With r2SCAN, we obtain for an O atom (bonded to 2 In and 1 Ga; 3.93 Å from the defect) at interstitial H (charge -1; as H on metal; nearest metals Zn at 1.7 Å, In at 1.9 Å, Zn at 2.6 Å, Ga at 2.8 Å and Ga at 3.0 Å) in amorphous InGaZnO4 cooled from the melt at 270 K/ps (remark: not checked against measurements; a learned potential made the glass; usually not the lowest form at this charge; without the cell's charged background, about 0.2 eV higher per unit of positive charge; with the core hole its sign may differ) an O 1s binding energy shift in the initial-state approximation, relative to the O mean in the pristine film of -0.39 eV and an initial-state ΔBE(O 1s) vs. the same atom without the defect of -0.21 eV. With HSE06, we obtain for wurtzite GaN with Zn on 16.7% of the cation sites and Sn on 16.7% of the cation sites (stress-free, one quasi-random Ga32Zn8Sn8N48 cell, single domain) (remark: the same calculation in r2SCAN+rVV10 missed its lab check) a piezoelectric strain constant d33 of 3.6 pm/V, a piezoelectric strain constant d31 of -1.8 pm/V, a piezoelectric strain constant d15 of -3.7 pm/V and an effective thin-film piezoelectric constant d33,f, clamped in plane, along c of 2.61 pm/V. Calculations on Mo(CO)6 adsorbed on a full inhibitor layer of benzenethiol (bound by PhSH → C6H5* + S* + ½ H2; 2.0 per nm²) on clean Mo(110) surface (supercell area of 1.54 nm²) with optB88-vdW//r2SCAN+rVV10 (remark: not checked against measurements) yield a non-dissociative adsorption energy (negative if bound) of -0.59 eV. Calculations on In-substituted wurtzite GaN (16.7% cation-site substitution) ((0001) layer biaxially strained by -3%, one quasi-random Ga40In8N48 structure, one polar domain) with r2SCAN+rVV10 yield an electronic (clamped-ion) part of the piezoelectric coefficient e33 of -0.95 C/m², a piezoelectric tensor component e33, internal-displacement contribution of 1.51 C/m² and a clamped-ion elastic constant C33 of 489 GPa. Calculations on the reaction OH* + iPrOH → OiPr* + H2O (iPrOH = isopropanol) on methylated a-SiO2 representing SiOCH, with surface densities of 2.8 nm⁻² for Si-CH3 and 1.4 nm⁻² for OH (supercell area of 1.45 nm²) with r2SCAN+rVV10 (remark: this method missed its lab check on barriers; one patch of a glass that a learned potential made; the slab may have a lower form) yield a barrier height measured from the adsorbed state of 1.34 eV and an apparent activation energy relative to the separated reactants of 0.49 eV. Calculations on SiH3SiHSiH3* → SiH3SiH* + SiH3* on TiSi2(021) (C49, Si-term., a < c < b) with rev-vdW-DF2 (remark: not checked against measurements) yield a reaction energy relative to isolated adsorbed species, without coadsorbate interactions of -0.70 eV. With rev-vdW-DF2, we obtain for the elementary step Al(C2H5)2F* → Al(C2H5)F* + C2H5* on NiAl(110) with mixed Al/Ni termination an Al-C bond length in the transition state (breaking bond) of 2.81 Å, an imaginary frequency of the transition state (magnitude, rigid slab) of 95 cm^-1, a total net Bader charge of the adsorbed species in the TS geometry of -0.29 e and a ZPE correction to E_a,fwd of 0.00 eV. Calculations on Br atom elimination from ReBr2 upon gas-phase electron capture to leave the ReBr⁻ anion with r2SCAN-D4//ωB97X-D3(BJ) (remark: not checked against measurements) yield a 0 K thermochemical threshold energy of 2.55 eV. Calculations on dissociation of adsorbed CH2C(CH2)NH into CH2C(CH2)N* and H* on Si-terminated NiSi2(111) with r2SCAN+rVV10//rev-vdW-DF2 (remark: the same calculation in rev-vdW-DF2 missed its lab check) yield an activation energy (E_a) relative to the adsorbed reactant state of 1.43 eV. With HISS, we obtain for the N-for-O substitution in amorphous Ga-Zn oxide with 1 Ga to every 5 Zn (on a host O site, original nearest neighbours Ga (1.80 Å), Ga (1.82 Å) and Zn (1.96 Å)) (remark: a learned potential made the glass; not checked against measurements, and a related check on crystals missed; a single hole may be bound too weakly; one site in one model; includes a lasting rearrangement of the glass) an effective correlation energy U of 1.43 eV. Calculations on the gas-phase dissociative ionization e⁻ + AlH3(PMe3) → AlH3 + PMe3⁺ + 2 e⁻ with B2GP-PLYP-D3(BJ)//ωB97X-D3(BJ) (remark: not checked against measurements) yield a 0 K thermochemical threshold energy of 8.81 eV. Calculations on the reaction CH3CHC* → CH2CHC* + H* on Si-terminated ZrSi2(021) (axes c < a < b) with harmonic transition-state theory on r2SCAN+rVV10//rev-vdW-DF2 (remark: the same calculation in rev-vdW-DF2 missed its lab check on barriers) yield a base-10 logarithm of the forward reaction rate constant in s⁻¹ at 200 °C of 2.0, a base-10 logarithm of the forward reaction rate constant in s⁻¹ at 300 °C of 3.8, a base-10 logarithm of the forward reaction rate constant in s⁻¹ at 400 °C of 5.0 and a base-10 logarithm of the per-site reverse rate constant in s⁻¹ at 300 °C and unit coverages of -0.5.